DFT results

PBEsol gives hexagonal ScPdB3 [P-6m2] a shear elastic modulus of 118 GPa and an E of 297 GPa.